formula & space group & system & theory & WF [eV] \\
\hline
InTa3 (110) surface & P4/mmm & 4.8 Å slab & r2SCAN+D3(BJ) & 4.81 \\